DFT results

diamond cubic Si (Fd-3m), Co on Si's site, charge -1, spin 1, about Cs symmetry, nucleus: Si with 1 Co at 2.33 Å and 3 Si at 2.34 to 2.37 Å, 2.33 Å from the atom with the most spin by r2SCAN on HSE06 geometries (remark: rough, as it's sensitive to the k-mesh; the isotropic part lacks core polarization) → isotropic ²⁹Si hyperfine coupling a 32.9 MHz, axial ²⁹Si hyperfine coupling b (A∥ = a + 2b) 3.95 MHz